Formula & Symmetry & System & Method & Remark & Result \\
\hline
amorphous InGaZnO4 of low density (5.24 g/cm³) & - & In atom (bonded to 4 O; to 5 O without the defect; 2.19 Å from the defect) at an O vacancy (charge 0; the missing O was bonded to 2 In and 2 Zn; nearest metals In at 1.8 Å, In at 2.2 Å, Zn at 2.5 Å and Zn at 2.6 Å) & LAK on r2SCAN geometries & such values missed their lab check, which had only other elements; a learned potential made the glass & ¹¹⁵In NMR quadrupolar coupling parameter C_Q -149 MHz \\
the gas-phase oxidative addition Pt(CH3)2 + N2H4 → Pt(CH3)2(NH2)2 & - & - & ωB97X-D3(BJ) & - & Hirshfeld charge of Pt in the first reactant 0.17 e; length of the reacting N–N bond in the second reactant 1.42 Å; N-N Mayer bond order (reacting bond, second reactant) 1.08; Hirshfeld charge of the reacting N atom in the second reactant -0.23 e \\
B2 CaHg & - & r2SCAN-relaxed structure & r2SCAN + Boltzmann transport with a constant mean free path & not checked against measurements & transverse Lorentz-force magnetoresistance Δρ/ρ (mean over three axes, B × MFP = 100 T nm) 1.5 %; transverse Lorentz-force magnetoresistance Δρ/ρ (mean over three axes, B × MFP = 1000 T nm) 29 %; three-axis-averaged longitudinal orbital magnetoresistance at Bλ = 100 T·nm 0.28 %; three-axis-averaged longitudinal orbital magnetoresistance at Bλ = 1000 T·nm 4.3 % \\
Al & Fm-3m & cleavage through a sheet of Nb on Al sites in the (111) plane, 3.63 Nb per nm² or 1 per 4 primitive cells of the plane, neutral cell, cut between atomic planes 2.30 Å apart, with Nb on the relaxed surface after cleaving & r²SCAN & - & workfunction (of the face with Nb) 4.2 eV \\
amorphous Al2O3 with 7.2 OH per nm² & - & reaction AsH3 → AsH2* + H* (with the H going to the surface's O), 1.11 nm² cell & HSE06-D3(BJ)//r2SCAN+rVV10 & not checked against measurements; one patch of a glass that a learned potential made; the slab has a lower form & reaction energy before product desorption, relative to the separated reactants, with the surface annealed -0.19 eV \\
MoO₂Cl₂* + Si(CH₃)₃* → MoO₂Cl* + SiCl(CH₃)₃* on Mo(110) & - & - & RPBE//rev-vdW-DF2 & this method puts whole depositions too far uphill & energy change of the surface reaction, each species adsorbed on its own 0.55 eV \\
the reaction Rh(Me-amd)(CO)2(g) + 13/2 H2O2(g) → Rh(s) + 4 CO2(g) + 2 HCN(g) + 3 H2(g) + 7 H2O(g) & - & Me-amd: N,N'-dimethylacetamidinate & ωB97M-V with measured sublimation enthalpies & this method missed its lab check & ΔH(298 K) of reaction -19.52 eV \\
gaseous CH3NCO & - & 10 Pa in 100 Pa N₂ & unimolecular rate theory on CCSD(T)//PBE0-D3(BJ) & the same calculation in ωB97M-V missed its lab check on main-group rates; faster routes may be missing; the fastest channel needs a change of spin, so may be far slower & log10 of the upper-bound overall first-order rate of one-step unimolecular decomposition in s⁻¹ at 100 °C -25.6; log10 of the upper-bound overall first-order rate of one-step unimolecular decomposition in s⁻¹ at 200 °C -17.1; log10 of the upper-bound overall first-order rate of one-step unimolecular decomposition in s⁻¹ at 300 °C -11.6; log10 of the upper-bound overall first-order rate of one-step unimolecular decomposition in s⁻¹ at 400 °C -7.8; temperature for an upper-limit total one-step unimolecular decomposition rate of 0.01 s⁻¹ 655 °C \\